We ran DFT (r2SCAN) on BaPt<sub>2</sub>P<sub>2</sub> (space group P4/nmm) and found that its EFG V<sub>zz</sub> (Ba) is -5.32 ×10²¹ V/m², its asymmetry parameter of the electric field gradient at Ba is 0.00, its magnitude of the Ba quadrupole coupling constant is 30.3 MHz and its highest zero-field quadrupole resonance frequency of the Ba nuclei is 15.2 MHz.